DFT results

| formula | space group | functional | result |
|---|---|---|---|
| TlCuMnTe₂ | I4̄m2 | r2SCAN+rVV10 | average net Bader charge per Tl atom 0.53 e; average net Bader charge per Cu atom 0.15 e; average net Bader charge per Mn atom 0.89 e; average net Bader charge per Te atom -0.78 e |
| Co₈IrS₈ | Fm3̄m | DFT (r2SCAN) | elastic constant C11 264 GPa; elastic constant C12 55.3 GPa; elastic constant C44 65.1 GPa |